compound & symmetry & system & theory & result \\
\hline
Al$_4$AsP$_3$ & #115 & +2.25% biaxial strain parallel to (001) & mBJ & conduction-band effective mass 0.40 m₀ \\
Li$_2$TaTi & #25 & - & GGA-PBEsol & ΔH$_f$ 0.3 eV/atom \\